Computed values

pristine Pt(111), ordered monolayer of the thiol C7H8S (R-SH → RS* + ½ H2, R = benzyl), packing density 3.75 molecules/nm², 1 per supercell | r²SCAN+rVV10 on rev-vdW-DF2 geometries (remark: this kind of calculation missed its lab check; such changes were mostly too negative) | work function change upon coating -2.03 eV